Simulation summary

We ran DFT (r2SCAN) on AlPtBa (P213) and found that its formation energy from the elements is -0.92 eV/atom.
We ran hybrid DFT (HSE06) on CuGaSi2O6 (C2/c) and found that its calculated minimum direct band gap is 3.92 eV and its calculated Eg^SOC is 3.76 eV.
When Ga7Zn4Ca3 (Immm) is calculated with DFT (r2SCAN), the formation energy from the elements is -0.38 eV/atom.
We ran DFT (r2SCAN) on interstitial Cu in Ca11Al14O32 (C2) (remark: may include the filling of a band) and found that its interstitial copper binding energy is -2.25 eV.
We ran DD-RSH-CAM with spin-orbit coupling on Cu6P2Se5S3 (Pm) and found that its offset of the lowest direct gap above the band gap calculated with DD-RSH-CAM is 0.10 eV.
We ran r2SCAN+rVV10 on the (111) surface of NaPb2BiS4 (P2/m) and found that its γ_surf is 0.36 J m⁻².
When the (001) surface of Co7Ge (C2/m) is calculated with DFT (r2SCAN), the γ_surf is 1.59 J m⁻².
We ran the study of a defect (r2SCAN, against HSE06's band edges) on H at an interstitial site (H_i) in K2Ba10SbB6O18I (I4/mcm) and found that its ΔHf of the defect at EF = E_VBM + Eg/2 in its most favorable growth limit is 0.06 eV.
We ran DFT (r2SCAN) on Zr4GeTa2O14 (C2/c) and found that its cell volume per atom is 12.2 Å³ per atom.
When V3C2 (R-3c) is calculated with DFT (r2SCAN), the cell volume per atom is 10.2 Å³ per atom.
When VAl38N39 (P31m) is calculated with DFT (r2SCAN), the signed distance to the hull of all other phases (positive above) is 39 meV/atom.
We ran hybrid DFT (HSE06) on ZnMg3O4 (Pm-3m) and found that its calculated band gap is 4.21 eV.
When VTa2O6 (P42/mnm) is calculated with r2SCANh, the calculated band gap is 1.31 eV.
When the (10-10) surface of Re3Co (P63/mmc) is calculated with RPBE, the RPBE molecular adsorption energy of N2 is -0.56 eV.
When LiBaMgAlGeN4 (I-4) (site: Ba1) is calculated with an estimate of Ce³⁺'s light (r2SCAN+U ΔSCF and a learned potential's force constants, scaled to measurement), the predicted energy of the 5d–4f luminescence of Ce³⁺ is 1.94 eV.
When AlScSr3N4 (Pnna) is calculated with r2SCAN+rVV10, the calculated band gap is 2.10 eV.